[HSE] CuAgHgSiSe2Te2 (space group Aem2): median energy of the optical transitions = 4.445 eV
[GGA-PBEsol] Ga2Al3InN6 (space group P1): median energy of the optical transitions = 7.264 eV, energy of mixing from GaAl2N3 and GaIn2N3 in the Cc structure = 21.12 meV/atom
[mBJ] hexagonal-diamond Ge: median energy of the optical transitions = 3.685 eV
[GGA-PBEsol] NaCd2InS4 (space group I-42m): median energy of the optical transitions = 5.511 eV
[HSE] Sn2PbGe2STe4 (space group P1): median energy of the optical transitions = 2.354 eV
[HSE] Zn2SnSiN4 (space group Pmn21): median energy of the optical transitions = 8.970 eV
[HSE] Li5CuO4 (lithium copper oxide) (space group C2/m): median energy of the optical transitions = 6.607 eV
[SCAN] Mg2CdS2Se (space group Cmc21): median energy of the optical transitions = 6.771 eV
[r²SCAN] zinc-blende ScN: median energy of the optical transitions = 6.101 eV
[HSE] Bi2GeO5 (space group Cmc21): median energy of the optical transitions = 8.131 eV
[B3PW91] SrPbCa2Zn2S6 (space group Amm2): median energy of the optical transitions = 6.817 eV
[HSEsol] LaY3Lu4O12 (lanthanum yttrium lutetium oxide) (space group Pm): median energy of the optical transitions = 10.34 eV
[QSGW] zinc-blende BP (space group F-43m): median energy of the optical transitions = 6.963 eV
[optPBE-vdW] Li2CdGeO4 (space group Pmn21): median energy of the optical transitions = 8.604 eV
[r²SCAN+D3(BJ)] TiZrS4 (space group C2/c): median energy of the optical transitions = 2.983 eV
[HSE] M'-type YTaO4: median energy of the optical transitions = 10.82 eV
[r²SCAN] FeAl3 (space group P42/mnm): median energy of the optical transitions = 2.937 eV
[HSE] CsNa2AgO2 (cesium sodium silver oxide) (space group Fmmm): median energy of the optical transitions = 7.010 eV
[r²SCAN] Cs2LiSb (space group Cmcm): median energy of the optical transitions = 3.134 eV
[r²SCAN] Cd2ZnS3 (cadmium zinc sulfide) (space group Cm): median energy of the optical transitions = 6.359 eV
[GGA-PBEsol] Na6AsPS8 (space group Pm): median energy of the optical transitions = 6.441 eV, energy of mixing from Na3AsS4 and Na3PS4 in the Pmn21 structure = 0.252 meV/atom
[GGA-PBEsol] Bi3Sb5O14 (space group P1): median energy of the optical transitions = 5.060 eV
[GW (G₀W₀@r²SCAN)] Be2Si2NAs3 (space group C2): median energy of the optical transitions = 5.434 eV
[HSE12] AlGaSeSTe (space group Cc): median energy of the optical transitions = 6.672 eV